formula, case, theory, "min. Mn-Al interatomic distance, d_min [Å]", "min. Mn-Ru interatomic distance, d_min [Å]", Bader charge of the Mn solute [e], additional expansion perpendicular to the boundary plane vs. the clean boundary [Å], Mn solute magnetic moment [μB]
symmetric Σ7 (321)[-111] tilt grain boundary in RuAl (CsCl structure) decorated with Mn on Ru sites, 3.0 solute atoms per nm², r2SCAN meta-GGA, 2.51, 2.66, -0.25, 0.00, 3.33